Simulation summary

Q: What does r2SCAN on r2SCAN+rVV10 geometries give for a surface Cu atom (bonded to 9 Cu, and to Cl of the adsorbate; level with the adsorbate-free surface's top heavy atom; one of 4 alike) beside reacted SiMeCl3 (split into CH3Cl2Si (on Cu) and Cl (on Cu)) on pristine Cu(111) (θ = 1.14 nm⁻²) (remark: other products may be lower)?
A: The Bader charge on Cu in the ground state is 0.14 e and the Bader charge of Cu with the core hole (hole charge included) is 0.63 e.

Q: What does LDA on PBEsol geometries give for a random distribution of interstitial oxygen in Si2 V1 (No. 180) (N_defects/N_sites = 3.2/100) (remark: the interstitials may not be on their most stable site)?
A: The g(E_F), electronic density of states per atom at the Fermi level is 0.57 states/(eV atom).

Task: estimate the PBEsol on rescaled r2SCAN geometries result for cleavage on the (111) plane of Ag (Fm-3m) (cut between atomic planes 2.37 Å apart) (remark: not checked against measurements).
Answer: relaxed W_sep (1×1 cell, total for the two surfaces) 2.03 J/m^2, unrelaxed work of separation (both surfaces combined) 2.03 J/m^2 and peak cohesive stress in unrelaxed cleavage, approximated by the stress at r2SCAN's peak-stress opening 14.2 GPa

Q: What does r2SCAN+rVV10 give for a neutral Te atom on Si's site in H-terminated Si(110) (lateral cell area of 1.25 nm²)?
A: The mean Te–host bond length with Te in the top atomic layer is 2.70 Å, the average Te–host bond length for Te in the third atomic layer is 2.69 Å, the mean length of the Te atom's bonds to the host (in the fourth atomic layer) is 2.68 Å, the average bond length between a Te atom in the sixth atomic layer and its host neighbors is 2.68 Å and the mean length of the Te atom's bonds to the host (in the top atomic layer, without that site's H) is 2.61 Å.

Task: estimate the r2SCAN-D4//ωB97X-D3(BJ) result for the gas-phase dissociative electron attachment e⁻ + SeH(SiH3) → SeH⁻ + SiH3 (remark: not checked against measurements).
Answer: minimum energy thermochemically required for the reaction at 0 K 0.99 eV

Task: estimate the harmonic transition-state theory on optB88-vdW//rev-vdW-DF2 result for the bond scission of adsorbed SiH2Cl2 that gives SiH2Cl* and Cl* on molybdenum (110) (remark: the same calculation in rev-vdW-DF2 missed its lab check on barriers; it probably has a faster way to split).
Answer: log10 of the forward rate constant in s⁻¹ at 200 °C 12.6, log10 of the forward rate constant in s⁻¹ at 300 °C 12.6, log10 of the forward rate constant in s⁻¹ at 400 °C 12.6, log₁₀(k_−1/s⁻¹), reverse step, per site with θ = 1 for each reacting adsorbate, T = 300 °C 3.9 and log10 of the reaction probability per gas-surface collision at 300 °C 0.0

Q: What does B3LYP-D4/C-PCM with no outer waters give for the [CoCl2(H2O)4] species in an aqueous medium (octahedral, spin multiplicity 4)?
A: The shortest Co–Cl bond length is 2.391 Å, the greatest distance from Co to a bonded Cl atom is 2.437 Å, the shortest bond distance between cobalt and an aqua ligand is 2.158 Å and the max. cobalt–water bond length r(Co–O_w) is 2.173 Å.

Task: estimate the LC-ωPBE-D3(BJ)/SMD//B3LYP-D4 result for the aqueous cleavage of the Si-N bond of Si(NH2)2F-NHSiH3 (a cluster model of silicon nitride) by H3PO4 (4 further explicit waters, etchant at 1 mol/L, associative path) (remark: this method missed its lab check).
Answer: Gibbs free energy change for forming the third intermediate (adduct) from the isolated reactants at 25 °C -67.0 kJ mol⁻¹, ΔG for forming the fourth intermediate, an adduct, from the isolated reactants at 25 °C -70.0 kJ mol⁻¹, ΔG(TS5) vs. separated reactants (2 H transfers, 25 °C) -62.2 kJ mol⁻¹, relative free energy ΔG of the adduct IM5 at 25 °C (separated reactants taken as zero) -102.4 kJ mol⁻¹, ΔG‡ of the Si-N bond-breaking transition state TS6 with respect to the separated reactants at 25 °C -58.5 kJ mol⁻¹ and free energy of the product complex with respect to the isolated reactants at 25 °C -101.0 kJ mol⁻¹